DFT results

formula, symmetry, system, theory, remark, work function [eV], measured
(110)-oriented CoFe2Ni surface, #123, 4.1-Å-thick slab, DFT (LDA), -, 5.12, -
(100)-oriented CNTi4 surface, #65, 3.5-Å-thick slab, DFT (r2SCAN), -, 3.79, -
(10-10)-oriented C14 Laves phase Fe2Nb surface, -, 8.1-Å-thick slab, DFT (LDA), -, 4.06, -
(0001)-oriented hcp Rh surface, -, 10.8-Å-thick slab, DFT (PBEsol), -, 5.34, Rh (Fm-3m): work function = 4.98 eV (thermionic emission)
ZrVC2, R-3m, "(10-10) surface, 4.5 Å film", DFT (PBE), -, 3.41, -
(010)-oriented CoGeNiSi surface, #31, 15.8-Å-thick slab, DFT (PBE), -, 4.69, -
(010)-oriented Fe2GaN3 surface, #44, 18.9-Å-thick slab, DFT (PBE), doubtful, 5.60, -
(111)-oriented W surface, -, 4.6-Å-thick slab, RPBE, doubtful, 3.76, "work function = 4.47 eV (bcc, single crystal, (111) face, field emission retarding potential)"
(010)-oriented HfSi2Ti surface, #26, 15.3-Å-thick slab, DFT (PBEsol), -, 3.98, -
CoWP, Pnma, "(010) surface, 3.8 Å film", DFT (PBE), -, 4.53, -
(11-20)-oriented In3NiPd surface, #156, 4.4-Å-thick slab, revPBE, -, 3.99, -
(10-10)-oriented CaGa2 surface, #194, 3.8-Å-thick slab, DFT (PBEsol), -, 3.41, -
HfNbO4, Pmmn, "(100) surface, 5.4 Å film", DFT (PBE), -, 3.32, -
(100)-oriented Co2ScSi2 surface, #139, 7.5-Å-thick slab, DFT (PBE), -, 4.43, -
(100)-oriented Ge2Re surface, #12, 12.0-Å-thick slab, DFT (r2SCAN), -, 4.72, -
RuNiSi2, Pmn21, "(010) surface, 16.4 Å film", DFT (PBE), -, 4.60, -
(010)-oriented MoTi surface, #65, 9.2-Å-thick slab, DFT (LDA), -, 4.86, -
(001)-oriented PtRu2 surface, #71, 12.2-Å-thick slab, DFT (PBE), -, 4.30, -
NiPS3, C2/m, "sheet, 2 layers", DFT (LDA), not the ground state; doubtful, 5.19, -
B20 PtAl, P213, "(110) surface, 10.3 Å film", DFT (r2SCAN), -, 4.64, -
(110)-oriented BFeNi surface, #69, 5.3-Å-thick slab, DFT (PBEsol), -, 4.63, -
(11-20)-oriented Al2Cu2Ga surface, #156, 6.2-Å-thick slab, rev-vdW-DF2, -, 4.56, -
TaInSe2, P-6m2, "(11-20) surface, 6.8 Å film", DFT (PBEsol), -, 4.40, -
(10-10)-oriented CInNbSc surface, #186, 5.6-Å-thick slab, DFT (PBE), -, 4.04, -